DFT results

Within GLLB-SC, SiGe3O8 (Immm, orthorhombic) (-1% biaxial strain parallel to (001)) is found to have a me* of 0.32 mₑ.

Ru3PtGeSi3 (Pm, monoclinic) was studied in PBEsol, where its calculated density equals 9.773 g/cm^3, its nearest-neighbor distance averaged over all atoms equals 2.431 Å, its a equals 5.732 Å, its cell parameter along the b axis equals 3.042 Å, its unit-cell parameter c equals 6.385 Å and its conventional unit cell angle β equals 90.72 degrees.

ZrSnS3Se (P3m1) (-1.5% uniaxial strain along [1-100]) was studied in PET-OMat-S+D3(BJ) (machine-learned potential), where its mean atomic volume equals 23 Å3/atom.

Within PBE, In3NPAs (P3m1, trigonal) is found to have a DOS within ~0.2 eV of EF of 0.117 states/eV per atom.